Computed values

compound	space group	case	functional	remark	net magnetic moment [μB per atom]
stannite Ag₂CoSnS₄	-	biaxially strained by -0.8% in the (100) plane	HSE06	-	0.00
cubic TiAgNiAl	F4̄3m, no. 216	with the lattice vectors of TiRhNiAl	r2SCAN+rVV10	-	0.00
tetragonal SrCaMnSeO₆	I4̄, no. 82	-	GGA-PBEsol	not the ground state	0.30
cubic Cs₂KMoBr₆	Fm3̄m, no. 225	-	r2SCAN+D3(BJ)-ATM	-	0.30